r²SCAN+rVV10 shifted to the HSE06 gap run on rhombohedral Ge₃As₂Se₆ in #166 finished: refractive index extrapolated to infinite wavelength = 6.37, high-frequency relative permittivity = 40.6, refractive index at a wavelength of 589 nm = 5.61, long-wavelength Δn = 0.670, birefringence (λ = 589 nm) = 1.431, E_onset (direct absorption, α = 1/μm) = 0.59 eV
r²SCAN+rVV10 shifted to the HSE06 gap run on tetragonal K₂CdGeSe₄ in #82 finished: refractive index extrapolated to infinite wavelength = 2.27, high-frequency relative permittivity = 5.17, refractive index at a wavelength of 589 nm = 2.45, long-wavelength Δn = 0.170, birefringence (λ = 589 nm) = 0.167, E_onset (direct absorption, α = 1/μm) = 2.60 eV